DFT results

compound, space group, system, method, calculated energy gap [eV]
(101)-oriented BaLa4 surface, #139, film thickness 11.0 Å, HSE06, 0.00
(0001)-oriented Mg4NiCu2 surface, #166, film thickness 7.0 Å, HSE06, 0.00